N on O's site near the interface of amorphous Al2O3 on amorphous InGa3Zn2O8 (0.7 Å into the amorphous Al2O3 from interface 1, at a site bonded to 3 Al) was studied in hybrid DFT (HSE06) (remark: one site in one model; this method missed its lab check), where its isotropic N-14 hyperfine coupling constant of the atom with the largest spin density, charge state 0 equals 21.3 MHz. Within hybrid DFT (HSE06), an O vacancy with 2 N in place of 2 O beside it near the interface of amorphous ZrO2 on amorphous Al2O3 (0.1 Å into the amorphous Al2O3 from interface 1) (remark: one site in one model; involves a charge at which two N have bonded as N2 or its anion; this method missed its lab check) is found to have an isotropic N-14 hyperfine coupling constant of the atom with the largest spin density, charge state +5 of 14.6 MHz. Within hybrid DFT (HSE06), V_O + N near the interface of a-SiO2 on a-InGaZnO4 (3.1 Å into the amorphous InGaZnO4 from interface 2) (remark: one site in one model; this method missed its lab check) is found to have an isotropic N-14 hyperfine coupling constant of the atom with the largest spin density, charge state 0 of 30.0 MHz. Within hybrid DFT (HSE06), near-interface N_O plus H in an a-Al2O3/a-InGaZnO4 stack (2.7 Å into the amorphous Al2O3 from interface 1) (remark: one site in one model; this method missed its lab check) is found to have an isotropic N-14 hyperfine coupling constant of the atom with the largest spin density, charge state +1 of 28.1 MHz. Within hybrid DFT (HSE06), a Ga vacancy near the SiO2 interface on both polar faces of GaN (6.0 Å into the GaN from interface 1, the Ga face, (0001), of GaN against SiO2, at a site bonded to 4 N) (remark: one site in one model; this method missed its lab check) is found to have an isotropic N-14 hyperfine coupling constant of the atom with the largest spin density, charge state 0 of 12.5 MHz. V_O+N near the a-Al2O3/ZnO(11-20) interface (0.5 Å into the ZnO from interface 1) was studied in hybrid DFT (HSE06) (remark: one site in one model; the defect moves or rebonds away from this site; its depth differs with its charge; this method missed its lab check), where its isotropic N-14 hyperfine coupling constant of the atom with the largest spin density, charge state +4 equals 46.5 MHz.